Formula	Symmetry	Case	Functional	Result	measured
Fe3GaO6	R3	-	PBE	a-axis lattice constant 5.047 angstrom; c-axis lattice parameter 13.82 angstrom; crystallographic density D_x 5.444 g/cm^3; ⟨d_NN⟩ 1.938 angstrom; smallest first-neighbour distance of iron 1.926 angstrom; distance from Fe to its farthest first-shell neighbor 2.167 angstrom	-
tetragonal Mg2In3As3	P4mm	-	PBEsol	a-axis lattice constant 4.367 angstrom; c-axis lattice parameter 9.015 angstrom; crystallographic density D_x 5.966 g/cm^3; ⟨d_NN⟩ 2.935 angstrom	-
epsilon-Lu2S3	-	-	r2SCAN	a-axis lattice constant 6.726 angstrom; c-axis lattice parameter 18.22 angstrom; crystallographic density D_x 6.227 g/cm^3; ⟨d_NN⟩ 2.651 angstrom	a = 6.722, c = 18.16 Å (ε, Al2O3 structure), density = 6.26 g/cm³ (corundum)
triclinic Ag4VFe3O8	P1	-	PBE+U	a-axis lattice constant 3.075 angstrom; lattice parameter b 3.086 angstrom; c-axis lattice parameter 25.12 angstrom	-
rhombohedral ZnScAlS4	R3m	under an applied pressure of 4 GPa	PBEsol	a-axis lattice constant 3.671 angstrom; c-axis lattice parameter 34.16 angstrom; crystallographic density D_x 3.317 g/cm^3; ⟨d_NN⟩ 2.302 angstrom; average S-site bond length (first coordination sphere) 2.441 angstrom	-
monoclinic SbTaF8	C2/m	-	PBE+D3(BJ)	a-axis lattice constant 9.002 angstrom; lattice parameter b 4.203 angstrom; c-axis lattice parameter 9.066 angstrom; crystallographic density D_x 5.028 g/cm^3; ⟨d_NN⟩ 1.986 angstrom; conventional-cell β 118.9 deg	-
hexagonal TmMn9Ag2	P6_3/mmc	-	PBE	a-axis lattice constant 5.000 angstrom; c-axis lattice parameter 15.78 angstrom	-
GeSi4	Cm	+0.5% biaxial strain in the (100) plane	PBE	a-axis lattice constant 12.96 angstrom; lattice parameter b 3.931 angstrom; c-axis lattice parameter 9.621 angstrom; crystallographic density D_x 2.887 g/cm^3; ⟨d_NN⟩ 2.384 angstrom; smallest first-neighbour distance of germanium 2.422 angstrom	-